| crystal | symmetry | system | method | ε$_{∞}$ (scissor-corrected to the HSE06 gap) | ε$_{static}$ (E$_{g}$ widened to the HSE06 value) |
|---|---|---|---|---|---|
| MoSe2 | R3m | carriers: electrons | PBEsol, with the gap widened to HSE06's | 13.2 | 13.7 |